DFT results

Compound; Symmetry; Case; Theory; Remark; Result
ScTiNi5Pd; P4/mmm; -; r²SCAN; -; "density of states within about 0.4 eV of the Fermi energy 0.745 states/eV per atom; energy of mixing ΔE_mix (reference states: ScTiPd6 and ScTiNi6, both in space group P4/mmm) 44.95 meV per atom"
tetragonal Ca2AuCu; P4/mmm; V(Au)^{0} defect, 32-atom cell; BEEF-vdW; -; density of states within about 0.4 eV of the Fermi energy 0.666 states/eV per atom
tetragonal Ta8Pd; I4/mmm; -; r²SCAN+SOC; -; density of states within about 0.4 eV of the Fermi energy 0.839 states/eV per atom
tetragonal Y2Pt3PdGa4; P-4m2; V(Pt)^{0} defect (4-fold site), 30-atom cell; HSE06; -; density of states within about 0.4 eV of the Fermi energy 0.453 states/eV per atom
Mg7Au; Fm-3m; Ca substituting for Mg (next to 12 Mg), 1 in 56; vdW-DF-cx; doubtful; density of states within about 0.4 eV of the Fermi energy 0.475 states/eV per atom
tetragonal InB3P4; P-4m2; Se(P) defect (next to 4 B), 6.25% Se; PBEsol; -; density of states within about 0.4 eV of the Fermi energy 0.166 states/eV per atom
monoclinic Sc6As5Se; C2/m; -; PBEsol; -; "density of states within about 0.4 eV of the Fermi energy 0.207 states/eV per atom; polycrystalline shear modulus in the Voigt-Reuss-Hill approximation 60.80 GPa; Young's modulus (Voigt–Reuss–Hill average) 149.7 GPa; Poisson's ratio (Voigt–Reuss–Hill average) 0.231; aggregate compressional wave velocity VP 5.859 km/s; S-wave velocity of the polycrystalline material 3.466 km/s"
δ-Al3Ni2; -; Sb(Al) defect (6-fold site), 1 in 18; BEEF-vdW; -; density of states within about 0.4 eV of the Fermi energy 0.281 states/eV per atom
TaN; P-62m; K substituting for Ta (6-fold site), 1 in 18; HSE12s; -; density of states within about 0.4 eV of the Fermi energy 0.151 states/eV per atom
tetragonal CaRh2Ge2; P4/nmm; V(Ca)^{0} defect, 30-atom cell; r²SCAN; -; density of states within about 0.4 eV of the Fermi energy 0.426 states/eV per atom
Bi2Te3-type In2Te3; R-3m; Ti(In) defect, 1 in 14; LDA; -; density of states within about 0.4 eV of the Fermi energy 0.397 states/eV per atom
tetragonal Nb5Ru3; P4/mmm; Nb(Ru)^{0} defect (site 2 of 2), 32-atom cell; r²SCAN+rVV10; -; density of states within about 0.4 eV of the Fermi energy 0.918 states/eV per atom